Cs₂KIrI₆ (Fm3̄m) by r²SCAN+rVV10 → shortest Ir–I distance 2.68 Å, shortest K–I distance 3.26 Å, shortest Cs–I distance 4.21 Å
LiAcOI2 (P4/nmm) by r²SCAN+rVV10 → shortest Ac–O distance 2.48 Å, shortest Li–I distance 2.83 Å
Ba₈Sb₄OF₂ (I4/mmm) by r²SCAN+rVV10 → calculated VBM–CBM gap 0.65 eV
C₁₇H₁₉ClN₂O₃ (C2) by r²SCAN+rVV10 → valence-band separation E_v1 − E_v2 0.13 eV
Sr₂MnWO₆ (P2₁/c) by r²SCAN+U shifted to the HSE06 gap → refractive index n (λ → ∞) 2.11, electronic part of the relative permittivity (ε_el) 4.45, 589 nm refractive index 2.19, zero-frequency electronic birefringence Δn(0) 0.006, refractive-index anisotropy at 589 nm 0.006, Abbe number 17
YMnNiP2 (I-4m2) by DFT (r2SCAN) → elastic constant C11 238 GPa, elastic constant C12 61.4 GPa, elastic constant C13 71.0 GPa, elastic constant C33 128 GPa, elastic constant C44 64.1 GPa, elastic constant C66 70.0 GPa
CaRh₂Ga₂ (P4/nmm) by DFT (r2SCAN) → plasma frequency ω_p 3.75 eV, root-mean-square Fermi velocity 5.40 ×10⁵ m/s, product of electrical resistivity ρ and carrier mean free path λ 19.5 ×10⁻¹⁶ Ω m², smallest intraband plasma frequency 2.77 eV, ω_p,max 4.16 eV, resistivity–mean free path product along the best axis 16.1 ×10⁻¹⁶ Ω m²
PuAu₂Si₂ (I4/mmm) by DFT (r2SCAN) → formation enthalpy -0.52 eV/atom